First-principles data

Cu(111) surface reaction H* + ZnCl* → HCl* + Zn* by RPBE//rev-vdW-DF2 → activation barrier from reactants adsorbed at infinite separation 1.74 eV
protolytic ligand substitution of MoCl4(g) with (CH3)2NNH2(g) that produces Mo(CH3N(CH3)NH)Cl3(g) and releases HCl(g) by ωB97M-V//ωB97X-D3(BJ) (remark: this method missed its lab check on activation energies; the saddle lies below the separated products) → activation enthalpy ΔH‡ at 298 K for the triplet pathway from isolated reactants -34.0 kJ/mol
gas-phase dissociative electron attachment e⁻ + tBuNHNH2 → tBu⁻ + N2H3, parent molecule: tert-butylhydrazine by B2GP-PLYP-D3(BJ)//ωB97X-D3(BJ) (remark: not checked against measurements) → 0 K thermochemical threshold energy 2.79 eV
cubic diamond (carbon), titanium in an interstitial position (Ti$_{i}$), dopant-favourable growth limit, μ_Ti − μ_Ti(elemental) = -2.09 eV by r²SCAN with HSE06 band edges (remark: a lower state may be missing; an unsure finite-size correction; not checked against measurements) → defect formation energy of the +2 charge state for E$_F$ at the valence band edge 17.44 eV
4H-carborundum, substitutional boron impurity at the carbon site (BC), at the k site of C, total magnetic moment 2 μ_B for q = +1 and 1 μ_B for q = 0 by DFT (r2SCAN) (remark: the carrier changes its orbital on the way; one charge would lose its carrier to a band; such barriers missed their lab check, and real ones can be far lower) → classical activation energy for hole capture at charge 0, from the CC diagram 0.11 eV, hole capture barrier from Marcus theory (initial charge state 0) 0.10 eV
AuAl (P21/m), 0.2 at.% excess Al, cell with β = 92° by PBEsol + transition-state theory with r²SCAN vibrations (remark: the same calculation in r2SCAN missed its lab check on diffusion in compounds; a lower path may exist) → Arrhenius activation energy at 300 °C of the net-transport (not tracer) diffusivity of Al (across (100)) 1.99 eV, log10 of the net-transport (not tracer) diffusivity of Al in cm²/s at 100 °C (across (100)) -26.7, log10 of the net-transport (not tracer) diffusivity of Al in cm²/s at 300 °C (across (100)) -17.5, log10 of the net-transport (not tracer) diffusivity of Al in cm²/s at 400 °C (across (100)) -14.9
anatase (TiO$_2$)_8 containing 1 substitutional Hf at Ti positions, P$\bar{4}$2m phase, (001) film, biaxial strain of -2% by DFT-PBEsol (remark: not checked against measurements; its symmetry isn't settled) → strain-induced energy change ΔE from the zero-stress state 24.2 meV per formula unit, average biaxial stress (+ tensile, − compressive) -5.5 GPa
elementary step CH$_2$C(C)CH$_2$* + * → CH$_2$CC* + CH$_2$* on Al-terminated Al$_3$Ta(110) by harmonic transition-state theory on rev-vdW-DF2 (remark: this method missed its lab check on barriers) → base-10 logarithm of the forward reaction rate constant in s⁻¹ at 200 °C -1.4, base-10 logarithm of the forward reaction rate constant in s⁻¹ at 300 °C 1.2, base-10 logarithm of the forward reaction rate constant in s⁻¹ at 400 °C 3.0, log10(k$_{rev}$/s⁻¹) at 300 °C, per site at unit coverages 4.7
α-cristobalite SiO2(101) with 4.9 single silanols per nm², N atom (in C5H9N2, which has no bond to the surface; bonded to 3 C; one of 2 alike) of reacted 1,3-dimethylimidazol-2-ylidene (turned into C5H9N2 (with H from the slab, with no bond to the surface)), coverage 0.61 per nm² by r²SCAN+rVV10 (remark: other products may be lower) → shortest N–C bond length 1.33 angstrom, largest bond length d(N–C) 1.46 angstrom, vertical distance above the highest heavy atom of the adsorbate-free surface 1.4 angstrom
amorphous form of In$_2$O$_3$, In atom (bonded to 6 O at 2.10 to 2.40 Å), defect-free, melt-quenched sample 3 by r²SCAN with semicore states (remark: such values missed their lab check, which had only other elements; a learned potential made the glass) → ¹¹⁵In NQCC (C_Q) -224 MHz
the reaction CH2C(O)CHCCHC* + O* → CHC(O)CHCCHC* + OH* on Ru(0001) by harmonic transition-state theory on r²SCAN+rVV10//rev-vdW-DF2 (remark: the same calculation in rev-vdW-DF2 missed its lab check on barriers) → log10 k$_{fwd}$ (s⁻¹ per site, unit coverages) at 200 °C -7.1, log10 k$_{fwd}$ (s⁻¹ per site, unit coverages) at 300 °C -3.5, log10 k$_{fwd}$ (s⁻¹ per site, unit coverages) at 400 °C -1.0, log10(k$_{rev}$/s⁻¹) at 300 °C, per site at unit coverages 4.5
SiH$_3$ on Cl-precovered Rh(111) (4.0 Cl/nm²), slab area 1.01 × 10⁻¹⁴ cm² per cell by rev-vdW-DF2 (remark: this method missed its lab check on clean surfaces; an adsorbed state may be short-lived) → E$_f$ (vs. SiH$_4$(g), H$_2$(g)) -1.94 eV
elementary step RuF4* → RuF3* + F* on the Al termination of RuAl(100) at 4.7 nm⁻² I precoverage, 1.07 nm² of surface per periodic cell by RPBE//rev-vdW-DF2 (remark: this method puts whole depositions too far uphill) → reaction energy with each species adsorbed separately -1.04 eV
free-standing (001) slab of polar orthorhombic (Pca21) HfO$_2$ with 8 cation layers, polar axis [001], no adsorbates, faces labeled by the initial (as-cut) polarization direction by r²SCAN+rVV10 (remark: not checked against measurements; the film left that phase as it relaxed, and what it became depends on the search) → effective coordination number in cation layer 1, counted from the positively polarized surface 4.9, effective coordination number in cation layer 2, counted from the positively polarized surface 6.4, effective coordination number in cation layer 3, counted from the positively polarized surface 6.7, effective coordination number in cation layer 4, counted from the positively polarized surface 6.7, effective coordination number in cation layer 5, counted from the positively polarized surface 6.7, effective coordination number in cation layer 6, counted from the positively polarized surface 6.7
interstitial H near the interface of Al2O3 on As-terminated In0.5Ga0.5As(001), 5.0 Å into the amorphous Al2O3 from interface 1, the upper As-terminated (001) face of In0.5Ga0.5As against Al2O3, bonded to 1 O at charge +1, bonded to 2 Al at charge -1, Fermi level at the VBM of In0.5Ga0.5As, against H2 molecules by HISS (remark: one site in one model; its depth differs with its charge; not checked against measurements) → formation energy for a defect charge of -1 0.67 eV
pristine (0001) facet of α-phase Al$_2$O$_3$, surface Al atom (bonded to 3 O, and to O of the adsorbate; 0.1 Å above the adsorbate-free surface's top heavy atom; one of 3 alike) beside intact adsorbed W(CO)6, θ = 0.73 nm⁻² by PBEsol ΔSCF on r²SCAN+rVV10 geometries (remark: its lab check passed, but had no case like this) → Al 2p3/2 core-level shift with respect to the substrate line 0.32 eV
lone ruthenium atom on a free-standing one-layer 1H-WS$_2$ membrane with a top-side S vacancy dimer, as adsorbed, bottom-side approach by r²SCAN+rVV10 → Bader partial charge of ruthenium 0.41 e, Hirshfeld spin moment of Ru 1.41 μB, net spin moment 2 μB, nearest-neighbour Ru–S distance 2.25 angstrom, nearest-neighbour Ru–W distance 2.71 angstrom
aqueous cleavage of the Si-Si bond of SiH2-SiH2 in the ring SiH2(SiH2)5 (a cluster model of amorphous silicon) by water, extra explicit H2O: 3, medium: pure water, mechanism: associative by PBE0-D3(BJ)/SMD//B3LYP-D4 (remark: this method missed its lab check; in ωB97M-V/SMD it lies below a neighboring minimum, so is no barrier from that side) → G$_{rel}$ of the 1st TS (Si–O formation with 2-fold H transfer, 25 °C, separated reactants as reference) 107.2 kJ/mol, free energy at 25 °C of the third activated complex (2 hydrogen transfers) with the separated reactants taken as zero 99.3 kJ/mol
amorphous HfO$_2$ sandwiched between TiN(001) electrodes, O atom (bonded to 1 Al at 1.86 Å and 2 Hf at 2.02 to 2.14 Å; bonded to the added Al; 2.1 Å into the amorphous HfO2 from the electrode's outer plane) at Al on Ti's site (0.3 Å outside the electrode's outer plane) in a stack by LAK ΔSCF on r²SCAN geometries (remark: atoms' shifts narrowly missed their lab check; one small model of the interface; the stack has a lower, rebuilt form) → defect-induced shift in the O 1s binding energy of the same atom 0.41 eV
wurtzite AlN doped with In (16.7% of all cation sites), with the dopants filling adjacent c-planes in sequence, unstrained single-domain Al$_{40}$In$_8$N$_{48}$ supercell by r²SCAN+rVV10 (remark: this method missed its lab check) → piezoelectric coefficient d$_{33}$ 4.8 pm/V, piezoelectric coefficient d$_{31}$ -2.2 pm/V, piezoelectric coefficient d$_{15}$ -4.0 pm/V, d$_{33}$,f of a substrate-clamped film along the c axis 3.50 pm/V
amorphous SiOₓ with x = 1.75 (modelled as Si40O70), reaction Si-Si + HF → Si-F + H-Si of one molecule with one Si-Si bond, at one 2.29 Å bond picked for a low transition state, with the attacked Si bonded to 3 O and 1 Si, and the leaving Si to 3 O and 1 Si at angles of 100°, 109° and 120° to the bond, in the product by r²SCAN+rVV10 (remark: the glass is a bond-switching model) → Bader charge on Si at the site of attack 3.28 e, leaving Si Bader charge 3.13 e, net Bader charge on the reacting molecule's F -0.86 e, Bader charge of the transferred hydrogen -0.67 e
polar orthorhombic (Pca21) Hf0.5Zr0.5O2 with Sc on 6.25% of the cation sites and compensating vacancies on 1.56% of the O sites, (111) film at +3% biaxial strain, one quasi-random Hf15Zr15Sc2O63 cell, uniform polarization reversal through the tetragonal structure by r²SCAN+rVV10 (remark: not checked against measurements) → energy barrier for polarization reversal 21.0 meV per formula unit, relative energy of the reversed state (initial state = 0, dopants not redistributed) 7.0 meV per formula unit, spontaneous polarization P$_s$ (half the switched charge along c) 39.8 μC/cm2, out-of-plane P$_s$ 22.3 μC/cm2
AlMe3 adsorbed on fluorinated wurtzite ZnO(0001), with 5.6 bridging F per nm², coverage 0.92 per nm², reacted: split into AlC2H6 (on F and Zn) and CH3 (on Zn), 1 Al-C bond opened by ωB97M-V//r²SCAN+rVV10 (remark: not checked against measurements; the slab has an unscreened polarization field; counts from the monomer, though the vapour can be largely dimers; other products may be lower) → reactive chemisorption energy, gas-phase reference (negative = exothermic) -2.97 eV
gas-phase reaction Ge(NH2)4 → Ge(NH2)3 + NH2 by PBE0-D3(BJ) → interatomic distance from germanium to the nitrogen atom of the leaving ligand in the reactant 1.826 angstrom, total Mayer-Wiberg bond order to the leaving ligand 0.86, relaxed stretching force constant of the bond being broken 328 N/m, Q$_{Bader}$(L), L = leaving ligand, reactant geometry -0.55 e, ΔE$_{elec}$ for dissociation into unrelaxed fragments 390 kJ/mol